compound; symmetry; functional; calculated least direct gap by G0W0 with spin-orbit coupling [eV]; calculated excess of the least direct gap over the band gap by G0W0 with spin-orbit coupling [eV]
RbNaMoO4; I-4; G₀W₀@r2SCAN (with r2SCAN's spin-orbit coupling added); 7.87; 0.11
Ti(SO3)(SO4); R3, No. 146; G₀W₀@r2SCAN (without spin-orbit coupling, for such light atoms); 4.65; 0.03
hexagonal La2O2S; -; G₀W₀@r2SCAN (with r2SCAN's spin-orbit coupling added); 5.37; 0.73
ordered Cd0.2Zn0.8Cl2; C2/m, No. 12; G₀W₀@r2SCAN (with r2SCAN's spin-orbit coupling added); 6.09; 0.00
Na2SO3; P-3; G₀W₀@r2SCAN (without spin-orbit coupling, for such light atoms); 8.70; 0.22
WB2P4; P63mc, No. 186; G₀W₀@r2SCAN (with r2SCAN's spin-orbit coupling added); 1.11; 0.29
rhombohedral KIO3; R3m, No. 160; G₀W₀@r2SCAN (with r2SCAN's spin-orbit coupling added); 4.51; 0.00